| Compound | Case | Theory | Remark | Bader charge on the reacting C atom in the transition state [e] | Bader charge on the reacting H atom in the transition state [e] |
|---|---|---|---|---|---|
| wurtzite CoO(0001) with 5.7 bridging OH per nm² (a model of cobalt's native oxide) | reaction C2H5O* → C2H4O + H* at a full inhibitor layer of ethanol (bound by EtOH + OH* → C2H5O* + H2O; 5.7 per nm²), 1.40 nm² cell | r²SCAN+rVV10 | an unconfirmed saddle; the saddle may be that of another motion | 0.96 | -0.46 |
| bare Ru(0001) surface | reaction CCTBA → C12H9Co2O6* + H* (by C-H scission; CCTBA = dicobalt hexacarbonyl tert-butylacetylene) at a full inhibitor layer of aniline (bound by aniline → C6H6N* + ½ H2; 1.9 per nm²), 1.57 nm² periodic slab model | r²SCAN+rVV10 | other bonds change too; the inhibitors move aside, over an unknown barrier | -0.55 | -0.02 |
| amorphous SiO2 with 4.1 OH/nm² | reaction [C10H22Si]H* + RuO4 → [C10H22Si]ORuO2(OH)* at a full inhibitor layer of (dimethylamino)dimethyl(octyl)silane (bound by SiMe2(nOct)(NMe2) + H* → SiC10H23* + C2H7N; 2.8 per nm²), 1.45 nm² periodic slab model | r²SCAN+rVV10 | one patch of a glass that a learned potential made; the reference layer relaxed to a lower form; the slab has a lower form | -0.08 | 0.38 |
| bare Cu(111) surface | reaction Hf(OiPr)4 → C12H27HfO4* + H* (by C-H scission; Hf(OiPr)4 = tetraisopropoxohafnium) at a full inhibitor layer of acetic acid (bound by AcOH → C2H3O2* + ½ H2; 6.7 per nm²), 1.48 nm² periodic slab model | r²SCAN+rVV10 | the inhibitors move aside, over an unknown barrier | 0.69 | -0.24 |